Zr3Ti3Ge2Si (space group P31m, #157); r2SCAN; lattice constant a: 7.047 Å; lattice constant c: 3.755 Å
Ra2TlTaO6 (space group Fm-3m, #225), substitutional Zn impurity at the Tl site, on 1 of 4 sublattice sites; r2SCAN; lattice constant a: 8.468 Å; mean distance from the doped site to its 6 nearest neighbours: 2.215 Å; change in volume per atom: -1.750 %